Computed values

r2SCAN+rVV10 run on otherwise clean Ge(001)-2×1, reaction SiH2* → SiH* + H* (decomposition of an adsorbed fragment; the group's H moves to a surface Ge atom that is two bonds from its site) bridging the two atoms of one dimer (Ge and Ge), 2.56 nm² cell (remark: this method missed its lab check on barriers) finished: activation barrier = 1.35 eV, reverse barrier = 1.04 eV
r2SCAN+rVV10 run on methylated a-SiO2 representing SiOCH, with surface densities of 2.8 nm⁻² for Si-CH3 and 1.4 nm⁻² for OH, reaction C3H9Si* + NH3 → C3H11NSi + H* at a full inhibitor layer of (dimethylamino)trimethylsilane (bound by SiMe3(NMe2) + H* → SiC3H9* + C2H7N; 0.7 per nm²), slab cell with a surface area of 1.45 nm² (remark: this method missed its lab check on layers' densities and losses; one patch of a glass that a learned potential made; the slab may have a lower form) finished: activation barrier (from the adsorbed state) = 1.39 eV, transition-state energy (relative to the separated reactants) = 1.03 eV, reaction energy (from the separated reactants to the adsorbed products) = 0.14 eV, reaction energy (from the separated reactants to the separated products) = 1.00 eV, desorption energy of the gaseous product = 0.86 eV
HSE06-D3(BJ)//r2SCAN+rVV10 with a ωB97M-V cluster correction run on otherwise H-covered Si(001)-2×1, reaction PH3(g) → PH2* + H* (dissociative adsorption) at the two atoms of one dimer (bare Si and bare Si), 2.36 nm² cell (remark: r2SCAN+rVV10 missed its lab check on barriers) finished: activation barrier (from the adsorbed state) = 0.87 eV, transition-state energy (relative to the separated reactants) = -0.23 eV, reverse barrier = 2.31 eV
ωB97M-V//r2SCAN+rVV10 run on amorphous Si3N4 film surface with NH2 and NH site densities of 4.3 and 4.3 nm⁻², respectively, reaction N-H* + Ru(dmpd)2 → N-Ru(dmpd)* + Hdmpd (Ru(dmpd)2 = bis(2,4-dimethylpentadienyl)ruthenium), slab cell with a surface area of 1.16 nm² (remark: r2SCAN+rVV10 missed its lab check on barriers; its edge-sharing tetrahedra may be unusually reactive; one patch of a glass that a learned potential made; the slab has a lower form) finished: activation barrier (from the adsorbed state) = 1.60 eV, transition-state energy (relative to the separated reactants) = 0.58 eV
rev-vdW-DF2//r2SCAN+rVV10 run on otherwise hydrogen-terminated Si(001) 2x1 surface, reaction Br* + H* → HBr(g) (recombinative desorption) at the two atoms of one dimer (Ge-Br and Ge-H), lateral cell area of 2.36 nm² (remark: r2SCAN+rVV10 missed its lab check on barriers; the saddle may be that of another motion) finished: activation barrier = 1.74 eV, reverse barrier (from the adsorbed products) = 0.06 eV, overall barrier (largest rise from any state to a later one, desorption included) = 2.07 eV